compound; space group; method; interband ε_2 at 0.5 eV; interband ε_2 at 0.75 eV; interband ε_2 at 1 eV; interband ε_2 at 1.25 eV; interband ε_2 at 1.5 eV; interband ε_2 at 2 eV
NbSb (niobium antimonide); P2₁3, #198; DFT (r2SCAN); 83; 40; 22; 14; 16; 20